rev-vdW-DF2//r2SCAN+rVV10 predicts that the reaction Li* + F* + DME(g) → Li vacancy + LiF(DME)(g) (DME = 1,2-dimethoxyethane) at a top Li atom (originally bonded to 5 F) on LiF surface with (100) orientation (1.18 nm² cell) (remark: not checked against measurements) has an overall reaction energy per atom removed of 2.67 eV.